First-principles data

According to r²SCAN+rVV10, a free-standing (111) film of 2 cation layers cut from polar orthorhombic (Pca21) ZrO2 (polar axis c, with 4 H2O taken up on each face and 1 × (H⁺ taken off on the positive face and H⁺ added on the negative face) per 46 Å² cell) (remark: not checked against measurements) has an average metal–oxygen bond distance for O bonded to 3 cations at the positively poled surface of 2.14 angstrom, an average net atomic charge (Bader) of oxygen with 3 cation neighbors at the polarization's positive face of -1.32 e, an average metal–oxygen bond distance for O bonded to 4 cations at the positively poled surface of 2.17 angstrom, an average net atomic charge (Bader) of oxygen with 4 cation neighbors at the polarization's positive face of -1.34 e, an average M–OH bond length for OH attached to 1 metal center at the P+ surface of 2.12 angstrom and an average net Bader charge of 1-fold cation-coordinated OH at the positive polar surface of -0.68 e. At the r²SCAN+rVV10 level, a polar o-phase (Pca21) Hf₀.₅Zr₀.₅O₂ (011) film with 6 layers of metal ions and vacuum on both sides (P ∥ c, alternating Hf/Zr planes, 3 H₂O(ads) per face and 1 H⁺ moved (P+ face → P− face) per 37 Å²) (remark: not checked against measurements) shows an average metal–oxygen bond distance for O bonded to 3 cations at the positively poled surface of 2.11 angstrom, an average net atomic charge (Bader) of oxygen with 3 cation neighbors at the polarization's positive face of -1.31 e, an average M–OH bond length for OH attached to 1 metal center at the P+ surface of 2.06 angstrom, an average net Bader charge of 1-fold cation-coordinated OH at the positive polar surface of -0.68 e, an average cation–OH bond length for 2-fold coordinated OH on the positive polar surface of 2.15 angstrom and an average Bader charge of OH coordinated to 2 cations on the positively polarized surface of -0.69 e. According to r²SCAN+rVV10, a polar o-phase (Pca21) HfO₂ (110) film with 8 layers of metal ions and vacuum on both sides (P ∥ c, 5 H₂O(ads) per face, 36 Å² cell) (remark: not checked against measurements; some molecules are loosely bound and turn easily; sensitive to the arrangement of H) has an average metal–oxygen bond distance for O bonded to 3 cations on the side with the higher vacuum level of 2.08 angstrom, a mean atoms-in-molecules (AIM) charge per O atom bonded to 3 cations at the face whose vacuum level lies higher of -1.31 e, an average bond length of 1-fold cation-coordinated OH at the termination with the higher vacuum level of 2.11 angstrom, a mean Bader charge on OH coordinated to 1 cation on the higher-vacuum-level side of -0.68 e, an average bond length of OH bonded to 2 cations on the surface with the higher vacuum level of 2.17 angstrom and an average Bader charge of OH bonded to 2 cations on the surface with the higher vacuum level of -0.69 e.